monoclinic CuZnF$_5$ [C2/c], oxygen dopant on a fluorine site (site 1 of 3), on 1 of 20 sublattice sites
functional: PBEsol
remark: not the ground state
density of states within about 0.4 eV of the Fermi energy: 0.364 states/eV per atom
spin polarization around the Fermi energy: -1.99 %
cell spin magnetic moment: 5.009 μB
maximum local spin moment: 0.782 μB